triclinic ReP$_{2}$O$_{7}$ [P$\bar{1}$, #2] was studied in r2SCAN meta-GGA, where its distance to the next valence band of its spin equals 0.00 eV.
trigonal SrThCu$_{2}$Si$_{2}$ [P$\bar{3}$m1, #164] was studied in HSE06 hybrid DFT, where its calculated band gap equals 0.0 eV.
monoclinic K$_{3}$GdAs$_{2}$S$_{8}$ [C2/c, #15] was studied in r2SCAN+rVV10, where its electrons per atom (filled shells, K 3p) equals 6.0, its band centre from the valence band top (filled shells, K 3p) equals -12.86 eV, its electrons per atom (filled shells, Gd 5d) equals 1.8, its electrons per atom (filled shells, Gd 4f) equals 7.1, its band centre from the valence band top (filled shells, Gd 4f) equals -4.33 eV and its electrons per atom (filled shells, As 4s) equals 1.4.
Within r2SCAN meta-GGA, hexagonal Ti$_{3}$FePd$_{2}$Al$_{3}$ [P$\bar{6}$2m, #189] is found to have an elastic constant (C11) of 246 GPa, an elastic constant (C12) of 114 GPa, an elastic constant (C13) of 85.3 GPa, an elastic constant (C33) of 216 GPa and an elastic constant (C44) of 58.5 GPa.